Computed values

Calculations on Cr₂GaN MAX phase with r2SCAN yield a mean Bader effective charge QB of Cr of 1.05 e, a mean Bader effective charge QB of Ga of -0.52 e and a mean Bader effective charge QB of N of -1.58 e.
Calculations on Au₃AsS₃ [R3c] with r2SCAN yield a conduction-band effective mass of 0.41 m₀.